Simulation summary

## Ga$_{4}$In$_{3}$P$_{6}$As (R3m)
PET-OMat-S (machine-learned potential) results
elastic stiffness c44: 32.94 GPa
Poisson's ratio from the Hill-averaged bulk and shear moduli: 0.260
empirically estimated Vickers hardness: 5.576 GPa
aggregate compressional wave velocity V$_{P}$: 5.066 km s⁻¹
transverse acoustic velocity v$_{T}$ in polycrystalline form: 2.886 km s⁻¹
Debye temperature derived from elastic moduli: 332.7 K

## AlGaSe$_{2}$ (P$\bar{6}$m2)
PET-OMAD-S+D3(BJ) (machine-learned potential) results
elastic stiffness c44: 14.28 GPa
Poisson's ratio from the Hill-averaged bulk and shear moduli: 0.253

## InCuGe$_{2}$O$_{6}$ (R3)
SevenNet-0 (machine-learned potential) results
elastic stiffness c44: 52.96 GPa
Poisson's ratio from the Hill-averaged bulk and shear moduli: 0.307
aggregate compressional wave velocity V$_{P}$: 5.912 km s⁻¹
transverse acoustic velocity v$_{T}$ in polycrystalline form: 3.118 km s⁻¹
Debye temperature derived from elastic moduli: 470.5 K

## BeSrSbH (P3m1)
PET-OMAD-S (machine-learned potential) results
elastic stiffness c44: 39.70 GPa
Poisson's ratio from the Hill-averaged bulk and shear moduli: 0.200
aggregate compressional wave velocity V$_{P}$: 4.489 km s⁻¹
transverse acoustic velocity v$_{T}$ in polycrystalline form: 2.749 km s⁻¹
Debye temperature derived from elastic moduli: 342.3 K

## Al$_{4}$InN$_{2}$P$_{3}$ (R3m)
GGA-PBEsol results
elastic stiffness c44: 39.42 GPa
Poisson's ratio from the Hill-averaged bulk and shear moduli: 0.311
empirically estimated Vickers hardness: 6.710 GPa
aggregate compressional wave velocity V$_{P}$: 6.981 km s⁻¹
transverse acoustic velocity v$_{T}$ in polycrystalline form: 3.656 km s⁻¹
Debye temperature derived from elastic moduli: 472.0 K

## MgSn$_{3}$SSe$_{3}$ (R3m)
PET-OMat-S (machine-learned potential) results
elastic stiffness c44: 21.90 GPa
Poisson's ratio from the Hill-averaged bulk and shear moduli: 0.282
aggregate compressional wave velocity V$_{P}$: 3.375 km s⁻¹
transverse acoustic velocity v$_{T}$ in polycrystalline form: 1.859 km s⁻¹
Debye temperature derived from elastic moduli: 209.3 K

## NbTiGe (I4/mmm)
PET-OMat-S (machine-learned potential) results
elastic stiffness c44: 35.96 GPa
Poisson's ratio from the Hill-averaged bulk and shear moduli: 0.336

## BiCa$_{2}$LiO (P4/mmm)
MACE-MPA-0 (machine-learned potential) results
elastic stiffness c44: 47.81 GPa
Poisson's ratio from the Hill-averaged bulk and shear moduli: 0.188
aggregate compressional wave velocity V$_{P}$: 4.550 km s⁻¹
transverse acoustic velocity v$_{T}$ in polycrystalline form: 2.822 km s⁻¹
Debye temperature derived from elastic moduli: 337.2 K

## Zn$_{3}$Cd$_{4}$Se$_{7}$ (R3m)
Stillinger-Weber (force field) results
elastic stiffness c44: 24.67 GPa
Poisson's ratio from the Hill-averaged bulk and shear moduli: 0.283
aggregate compressional wave velocity V$_{P}$: 4.213 km s⁻¹
transverse acoustic velocity v$_{T}$ in polycrystalline form: 2.317 km s⁻¹
Debye temperature derived from elastic moduli: 261.5 K

## Ga$_{5}$In$_{2}$Sb$_{7}$ (R3m)
r²SCAN results
elastic stiffness c44: 26.07 GPa
Poisson's ratio from the Hill-averaged bulk and shear moduli: 0.254
empirically estimated Vickers hardness: 4.368 GPa
aggregate compressional wave velocity V$_{P}$: 3.979 km s⁻¹
transverse acoustic velocity v$_{T}$ in polycrystalline form: 2.286 km s⁻¹
Debye temperature derived from elastic moduli: 241.5 K

## Zn2Hg4STe5 (P3m1)
Stillinger-Weber (force field) results
elastic stiffness c44: 15.49 GPa
Poisson's ratio from the Hill-averaged bulk and shear moduli: 0.342
aggregate compressional wave velocity V$_{P}$: 3.149 km s⁻¹
transverse acoustic velocity v$_{T}$ in polycrystalline form: 1.541 km s⁻¹
Debye temperature derived from elastic moduli: 165.4 K

## W$_{2}$NbTaC$_{3}$ (R3m)
PET-MAD-S 1.6 (machine-learned potential) results
elastic stiffness c44: 99.56 GPa
Poisson's ratio from the Hill-averaged bulk and shear moduli: 0.318
aggregate compressional wave velocity V$_{P}$: 5.640 km s⁻¹
transverse acoustic velocity v$_{T}$ in polycrystalline form: 2.917 km s⁻¹
Debye temperature derived from elastic moduli: 427.1 K

## HfZrCN (I41md)
PET-MAD-S 1.6 (machine-learned potential) results
elastic stiffness c44: 133.9 GPa
Poisson's ratio from the Hill-averaged bulk and shear moduli: 0.192
aggregate compressional wave velocity V$_{P}$: 6.521 km s⁻¹
transverse acoustic velocity v$_{T}$ in polycrystalline form: 4.027 km s⁻¹
Debye temperature derived from elastic moduli: 572.1 K

## CsLiS (P-6m2)
PET-OMAD-S (machine-learned potential) results
elastic stiffness c44: 12.00 GPa
Poisson's ratio from the Hill-averaged bulk and shear moduli: 0.302
aggregate compressional wave velocity V$_{P}$: 3.315 km s⁻¹
transverse acoustic velocity v$_{T}$ in polycrystalline form: 1.766 km s⁻¹
Debye temperature derived from elastic moduli: 197.8 K

## AgPd$_{8}$ (I4/mmm)
SevenNet-l3i5 (machine-learned potential) results
elastic stiffness c44: 71.43 GPa
maximum zone-centre vibrational frequency of the computational cell: 166.2 cm^-1
Poisson's ratio from the Hill-averaged bulk and shear moduli: 0.365
aggregate compressional wave velocity V$_{P}$: 4.433 km s⁻¹
transverse acoustic velocity v$_{T}$ in polycrystalline form: 2.043 km s⁻¹
Debye temperature derived from elastic moduli: 273.4 K

## Zn2Ni3As (R-3m)
GGA-PBEsol results
elastic stiffness c44: 63.26 GPa
polarization-averaged intraband plasma energy: 4.696 eV
basal-plane Drude plasma energy ħω_p: 3.450 eV
Drude plasma energy ħω_p along the c axis: 6.508 eV
direction-averaged ρλ: 10.22 10⁻¹⁶ Ω m²
basal-plane ρλ: 15.63 10⁻¹⁶ Ω m²

## Zn$_{3}$Cd$_{3}$S$_{4}$Se$_{2}$ (P3m1)
Stillinger-Weber (force field) results
elastic stiffness c44: 32.18 GPa
Poisson's ratio from the Hill-averaged bulk and shear moduli: 0.276
aggregate compressional wave velocity V$_{P}$: 4.929 km s⁻¹
transverse acoustic velocity v$_{T}$ in polycrystalline form: 2.743 km s⁻¹
Debye temperature derived from elastic moduli: 318.7 K

## HgRbKTe (F$\bar{4}$3m)
GGA-PBEsol results
elastic stiffness c44: 12.07 GPa
median optical transition energy E$_{med}$: 2.983 eV
Poisson's ratio from the Hill-averaged bulk and shear moduli: 0.257
aggregate compressional wave velocity V$_{P}$: 2.360 km s⁻¹
transverse acoustic velocity v$_{T}$ in polycrystalline form: 1.349 km s⁻¹
Debye temperature derived from elastic moduli: 134.9 K

## Pd$_{3}$Pt$_{4}$Si (I4/mmm)
SevenNet-0 (machine-learned potential) results
elastic stiffness c44: 35.82 GPa
Poisson's ratio from the Hill-averaged bulk and shear moduli: 0.435
aggregate compressional wave velocity V$_{P}$: 3.846 km s⁻¹
transverse acoustic velocity v$_{T}$ in polycrystalline form: 1.304 km s⁻¹
Debye temperature derived from elastic moduli: 178.5 K

## Co$_{6}$MoTa (P4/mmm)
EAM (force field) results
elastic stiffness c44: 111.6 GPa
Poisson's ratio from the Hill-averaged bulk and shear moduli: 0.366
aggregate compressional wave velocity V$_{P}$: 4.938 km s⁻¹
transverse acoustic velocity v$_{T}$ in polycrystalline form: 2.271 km s⁻¹
Debye temperature derived from elastic moduli: 330.1 K

## W$_{2}$ZrN$_{3}$ (R32)
PET-MAD-S 1.6 (machine-learned potential) results
elastic stiffness c44: 171.4 GPa
Poisson's ratio from the Hill-averaged bulk and shear moduli: 0.245
aggregate compressional wave velocity V$_{P}$: 6.525 km s⁻¹
transverse acoustic velocity v$_{T}$ in polycrystalline form: 3.791 km s⁻¹
Debye temperature derived from elastic moduli: 567.6 K

## Ba3TiSe5 (I4/mcm)
MACE-MPA-0+D3(BJ) (machine-learned potential) results
elastic stiffness c44: 29.14 GPa
Poisson's ratio from the Hill-averaged bulk and shear moduli: 0.262
aggregate compressional wave velocity V$_{P}$: 3.520 km s⁻¹
transverse acoustic velocity v$_{T}$ in polycrystalline form: 1.998 km s⁻¹
Debye temperature derived from elastic moduli: 212.9 K

## Ta2Ni3Rh (R-3m)
GGA-PBEsol results
elastic stiffness c44: 116.3 GPa
Poisson's ratio from the Hill-averaged bulk and shear moduli: 0.304
aggregate compressional wave velocity V$_{P}$: 5.510 km s⁻¹
transverse acoustic velocity v$_{T}$ in polycrystalline form: 2.922 km s⁻¹
Debye temperature derived from elastic moduli: 411.9 K

## HfAl$_{2}$ZnN$_{4}$ (I$\bar{4}$2m)
PET-MAD-S 1.6 (machine-learned potential) results
elastic stiffness c44: 115.2 GPa
Poisson's ratio from the Hill-averaged bulk and shear moduli: 0.295
aggregate compressional wave velocity V$_{P}$: 6.844 km s⁻¹
transverse acoustic velocity v$_{T}$ in polycrystalline form: 3.690 km s⁻¹
Debye temperature derived from elastic moduli: 538.5 K

## Ga$_{7}$N$_{2}$P$_{4}$As (R3m)
GGA-PBEsol results
elastic stiffness c44: 46.40 GPa
Poisson's ratio from the Hill-averaged bulk and shear moduli: 0.277
empirically estimated Vickers hardness: 7.372 GPa
aggregate compressional wave velocity V$_{P}$: 5.773 km s⁻¹
transverse acoustic velocity v$_{T}$ in polycrystalline form: 3.208 km s⁻¹
Debye temperature derived from elastic moduli: 406.8 K

## Na$_{2}$KAs (Fm$\bar{3}$m)
HSE results
elastic stiffness c44: 16.52 GPa
Poisson's ratio from the Hill-averaged bulk and shear moduli: 0.248
aggregate compressional wave velocity V$_{P}$: 4.037 km s⁻¹
transverse acoustic velocity v$_{T}$ in polycrystalline form: 2.338 km s⁻¹
Debye temperature derived from elastic moduli: 264.7 K

## CuBaAs (P$\bar{6}$m2)
PET-OMat-S (machine-learned potential) results
elastic stiffness c44: 24.33 GPa
Poisson's ratio from the Hill-averaged bulk and shear moduli: 0.250
aggregate compressional wave velocity V$_{P}$: 3.915 km s⁻¹
transverse acoustic velocity v$_{T}$ in polycrystalline form: 2.260 km s⁻¹
Debye temperature derived from elastic moduli: 253.4 K

## RhAgCdH$_{6}$ (F$\bar{4}$3m)
GGA-PBEsol results
elastic stiffness c44: 1.98 GPa
Poisson's ratio from the Hill-averaged bulk and shear moduli: 0.473
aggregate compressional wave velocity V$_{P}$: 3.572 km s⁻¹
transverse acoustic velocity v$_{T}$ in polycrystalline form: 0.811 km s⁻¹
Debye temperature derived from elastic moduli: 134.3 K

## SrLi$_{2}$Te$_{2}$ (P$\bar{3}$m1)
PET-OMat-S (machine-learned potential) results
elastic stiffness c44: 20.10 GPa
Poisson's ratio from the Hill-averaged bulk and shear moduli: 0.228
aggregate compressional wave velocity V$_{P}$: 3.633 km s⁻¹
transverse acoustic velocity v$_{T}$ in polycrystalline form: 2.157 km s⁻¹
Debye temperature derived from elastic moduli: 231.3 K

## GaYO$_{2}$Se (P4mm)
SevenNet-0 (machine-learned potential) results
elastic stiffness c44: 19.75 GPa
Poisson's ratio from the Hill-averaged bulk and shear moduli: 0.316
aggregate compressional wave velocity V$_{P}$: 5.056 km s⁻¹
transverse acoustic velocity v$_{T}$ in polycrystalline form: 2.624 km s⁻¹
Debye temperature derived from elastic moduli: 339.0 K

## AlPd$_{2}$HfSr (I$\bar{4}$m2)
MACE-MPA-0 (machine-learned potential) results
elastic stiffness c44: 26.96 GPa
Poisson's ratio from the Hill-averaged bulk and shear moduli: 0.333
aggregate compressional wave velocity V$_{P}$: 3.651 km s⁻¹
transverse acoustic velocity v$_{T}$ in polycrystalline form: 1.828 km s⁻¹
Debye temperature derived from elastic moduli: 218.1 K

## Hg$_{4}$STe$_{3}$ (R3m)
Stillinger-Weber (force field) results
elastic stiffness c44: 14.26 GPa
Poisson's ratio from the Hill-averaged bulk and shear moduli: 0.349
aggregate compressional wave velocity V$_{P}$: 2.915 km s⁻¹
transverse acoustic velocity v$_{T}$ in polycrystalline form: 1.402 km s⁻¹
Debye temperature derived from elastic moduli: 149.0 K